With r2SCAN+rVV10, we obtain for AlSiS3 (space group P-31m) a vibrational free energy (50 K) of 54 meV/atom, a vibrational free energy (100 K) of 53 meV/atom, a vibrational free energy (200 K) of 43 meV/atom, a vibrational free energy (298 K) of 24 meV/atom, a vibrational free energy (600 K) of -71 meV/atom and a vibrational free energy (1000 K) of -254 meV/atom.

With DFT (r2SCAN), we obtain for Y7LuO12 (space group I2_12_12_1) a vibrational free energy (50 K) of 59 meV/atom, a vibrational free energy (100 K) of 58 meV/atom, a vibrational free energy (200 K) of 49 meV/atom, a vibrational free energy (298 K) of 32 meV/atom, a vibrational free energy (600 K) of -57 meV/atom and a vibrational free energy (1000 K) of -231 meV/atom.

Calculations on V3CaO7 (space group Pnma) with r2SCAN+U yield a vibrational free energy (50 K) of 75 meV/atom, a vibrational free energy (100 K) of 73 meV/atom, a vibrational free energy (200 K) of 65 meV/atom, a vibrational free energy (298 K) of 50 meV/atom, a vibrational free energy (600 K) of -30 meV/atom and a vibrational free energy (1000 K) of -190 meV/atom.

Calculations on ordered Sr0.25Ca0.75Se (space group Cmmm) with r2SCAN+rVV10 yield a vibrational free energy (50 K) of 26 meV/atom, a vibrational free energy (100 K) of 22 meV/atom, a vibrational free energy (200 K) of 2 meV/atom, a vibrational free energy (298 K) of -30 meV/atom, a vibrational free energy (600 K) of -172 meV/atom and a vibrational free energy (1000 K) of -420 meV/atom.

Calculations on quadruple perovskite Sn4Cu3SrO12 with DFT (r2SCAN) yield a vibrational free energy (50 K) of 65 meV/atom, a vibrational free energy (100 K) of 64 meV/atom, a vibrational free energy (200 K) of 55 meV/atom, a vibrational free energy (298 K) of 39 meV/atom, a vibrational free energy (600 K) of -47 meV/atom and a vibrational free energy (1000 K) of -216 meV/atom.

With DFT (r2SCAN), we obtain for Zr2Ge (space group P-62m) a vibrational free energy (50 K) of 31 meV/atom, a vibrational free energy (100 K) of 28 meV/atom, a vibrational free energy (200 K) of 11 meV/atom, a vibrational free energy (298 K) of -18 meV/atom, a vibrational free energy (600 K) of -148 meV/atom and a vibrational free energy (1000 K) of -379 meV/atom.

Calculations on InAuYb (space group P-62m) with DFT (r2SCAN) yield a vibrational free energy (50 K) of 15 meV/atom, a vibrational free energy (100 K) of 6 meV/atom, a vibrational free energy (200 K) of -27 meV/atom, a vibrational free energy (298 K) of -71 meV/atom, a vibrational free energy (600 K) of -253 meV/atom and a vibrational free energy (1000 K) of -554 meV/atom.

Calculations on KBi2 (space group Fd-3m) with r2SCAN+rVV10 yield a vibrational free energy (50 K) of 10 meV/atom, a vibrational free energy (100 K) of -1 meV/atom, a vibrational free energy (200 K) of -40 meV/atom, a vibrational free energy (298 K) of -91 meV/atom, a vibrational free energy (600 K) of -293 meV/atom and a vibrational free energy (1000 K) of -620 meV/atom.

With DFT (r2SCAN), we obtain for IrBa2O4 (space group I4_1/acd) a vibrational free energy (50 K) of 46 meV/atom, a vibrational free energy (100 K) of 44 meV/atom, a vibrational free energy (200 K) of 29 meV/atom, a vibrational free energy (298 K) of 5 meV/atom, a vibrational free energy (600 K) of -109 meV/atom and a vibrational free energy (1000 K) of -317 meV/atom.

Calculations on CdCN2 (space group R-3m) with DFT (r2SCAN) yield a vibrational free energy (50 K) of 97 meV/atom, a vibrational free energy (100 K) of 94 meV/atom, a vibrational free energy (200 K) of 83 meV/atom, a vibrational free energy (298 K) of 65 meV/atom, a vibrational free energy (600 K) of -24 meV/atom and a vibrational free energy (1000 K) of -192 meV/atom.

Calculations on Cr9Sr6O2S22 (space group R-3) with DFT (r2SCAN) yield a vibrational free energy (50 K) of 40 meV/atom, a vibrational free energy (100 K) of 36 meV/atom, a vibrational free energy (200 K) of 20 meV/atom, a vibrational free energy (298 K) of -6 meV/atom, a vibrational free energy (600 K) of -128 meV/atom and a vibrational free energy (1000 K) of -347 meV/atom.

Calculations on EuLi2K5F10 (space group Pnma) with DFT (r2SCAN) yield a vibrational free energy (50 K) of 43 meV/atom, a vibrational free energy (100 K) of 40 meV/atom, a vibrational free energy (200 K) of 25 meV/atom, a vibrational free energy (298 K) of 1 meV/atom, a vibrational free energy (600 K) of -115 meV/atom and a vibrational free energy (1000 K) of -326 meV/atom.